Computed values

r2SCAN meta-GGA gives monoclinic Ca2Co2Ge2N (space group C2/m) a resistivity times mean free path along worst axis of 66.2 ×10⁻¹⁶ Ω m².

r2SCAN meta-GGA gives TbIrSi (space group Pnma) a nearest neighbours (Ir–Si) of 2.46 Å and a nearest neighbours (Tb–Si) of 2.96 Å.

r2SCAN meta-GGA gives triclinic Na4WO5 (space group P-1) an energy above hull of 0.0 meV/atom, a cohesive energy of 4.82 eV/atom, a density of 4.99 g/cm³ and a formation energy with spin-orbit coupling of -2.166 eV/atom.

r2SCAN meta-GGA predicts that the Mössbauer signal from 193Ir nuclei in tetragonal Mg2IrPd (space group P4/mmm) has an isomer shift against Ir metal (Ir) of -0.35 mm/s.

r2SCAN meta-GGA predicts that hexagonal Ti5BBi3 (space group P63/mcm) has a permittivity at 633 nm (ε1) of 0.94 and a permittivity at 633 nm (ε2) of 23.

r²SCAN+rVV10 shifted to the HSE06 gap predicts that triclinic RbLi2RuCl8 (space group P-1) has a refractive index at 589 nm (at 28° from a) of 1.41, a refractive index at 589 nm (at 20° from c) of 1.59 and a refractive index at 589 nm (nearly perpendicular to the ac plane) of 2.08.

r2SCAN meta-GGA gives AmNi2GeP (space group I4mm) a resistivity times mean free path along worst axis of 21.3 ×10⁻¹⁶ Ω m².

r²SCAN+rVV10 predicts that BaSbAs (space group Amm2) has a reflectance (450 nm) of 38 %, a reflectance (550 nm) of 46 %, a reflectance (633 nm) of 50 % and a reflectance (650 nm) of 51 %.

r2SCAN meta-GGA predicts that orthorhombic La3AgSi2 (space group Pnma) has a nearest neighbours (Ag–Si) of 2.65 Å, a nearest neighbours (La–Ag) of 3.14 Å and a nearest neighbours (La–Si) of 3.18 Å.

r2SCAN meta-GGA gives FeNi5Al2 (space group Pbam) a bulk modulus of 194 GPa.

HSE06 hybrid DFT predicts that triclinic C10H10BrNS (space group P-1) has a calculated least direct gap of 3.49 eV, a calculated band gap with spin-orbit coupling of 3.35 eV and a calculated least direct gap with spin-orbit coupling of 3.35 eV.

r2SCAN meta-GGA predicts that monoclinic CaRuAl11 (space group C2/m) has an absorption of a small sphere in water (400 to 700 nm) of 9.0 μm²/μm³ and an absorption of a small sphere in water (700 to 1350 nm) of 2.8 μm²/μm³.

r2SCAN meta-GGA predicts that hexagonal Ba2CuAgSb2 (space group P-6m2) has a r2SCAN gap without the coupling of 0.18 eV.

r2SCAN meta-GGA gives orthorhombic MgIrAs (space group Pnma) a states at Fermi level with spin-orbit coupling of 0.34 per eV per atom.

r2SCAN meta-GGA gives monoclinic Ag2Ga5Al4 (space group C2/m) a nearest neighbours (Ag–Ga) of 2.66 Å, a nearest neighbours (Ga–Ga) of 2.68 Å, a nearest neighbours (Ag–Al) of 2.69 Å and a nearest neighbours (Ga–Al) of 2.70 Å.

r²SCAN shifted to the HSE06 gap predicts that CaPdF6 (space group R-3m) has an onset of direct absorption at 1 per μm of 4.48 eV, a calculated onset above band gap of 0.33 eV, an onset of direct absorption at 10 per μm of 5.75 eV, a direct absorption at 589 nm of 0.00 per μm and an efficiency of an ideal solar cell 0.5 μm thick by direct absorption of 0.0 %.

r²SCAN+rVV10 predicts that monoclinic Tl2CeBiS4 (space group P2/m) has a hole mass (along b) of 48 m_e.

HSE06 hybrid DFT gives trigonal SrMgPt2Ge2 (space group P-3m1) a calculated band gap of 0.00 eV.

r²SCAN+rVV10 shifted to the HSE06 gap predicts that monoclinic KSnBrF2 (space group P21/m) has a refractive index at 589 nm (at 32° from a) of 1.74, a refractive index at 589 nm (along b) of 1.87 and a refractive index at 589 nm (at 23° from c) of 1.90.

r²SCAN+rVV10 predicts that monoclinic MnSiS4 (space group C2/m) has a net moment of 0.00 μB per atom.

r2SCAN meta-GGA gives orthorhombic SrAl2(PO4)2F2 (space group P212121) a mean electron mass of 0.64 electron masses.

r2SCAN meta-GGA gives tetragonal Zr2Pd2AlSb (space group I-42d) a calculated least direct gap slope with log volume of -1.12 eV and a hydrostatic bulk modulus of 128 GPa.

r²SCAN+U gives In2CrPuO8 (space group Cmmm) a volume of 12.3 Å³ per atom.

r2SCAN meta-GGA gives monoclinic IrPt2Zn6 (space group C2/m) a resistivity times mean free path along worst axis of 18.2 ×10⁻¹⁶ Ω m².

HSE06 hybrid DFT gives hexagonal GdYH2Br4 (space group P-6m2) a calculated band gap of 4.60 eV.

r2SCAN meta-GGA gives monoclinic La4IrPd (space group C2/c) a states at the Fermi level of 1.05 per eV per atom.

r²SCAN+U predicts that rhombohedral Mn2InPaO6 (space group R3) has a sizes of spin moments (with spin-orbit coupling, Mn) of 4.15 μB.

HSE06 hybrid DFT predicts that rhombohedral RbAsF6 (space group R-3) has a calculated least direct gap of 8.25 eV and a calculated band gap with spin-orbit coupling of 8.25 eV.

r²SCAN+rVV10 predicts that monoclinic ordered Cs0.5K0.5InCl2 (space group P2/m) has an energy above hull of 125 meV/atom, a cohesive energy of 3.11 eV/atom and a density of 3.32 g/cm³.

r2SCAN meta-GGA gives Ti3Mn2Ir (space group P4/mmm) an interband ε2 (3 eV) of 27 and an interband ε2 (5 eV) of 13.

r²SCAN+rVV10 predicts that monoclinic HgH2S (space group C2/m) has an electrons per atom (filled shells, Hg 5d) of 10, a band centre from the valence band top (filled shells, Hg 5d) of -5.62 eV, an electrons per atom (filled shells, H 1s) of 0.6, a band centre from the valence band top (filled shells, H 1s) of -6.07 eV, an electrons per atom (filled shells, S 3p) of 4.5 and a band centre from the valence band top (filled shells, S 3p) of -3.68 eV.

r²SCAN+U shifted to the HSE06 gap gives monoclinic Ba2UZrO6 (space group C2/m) a refractive index at 589 nm (at 59° from a) of 2.14, a refractive index at 589 nm (at 24° from c) of 2.16 and a refractive index at 589 nm (along b) of 2.19.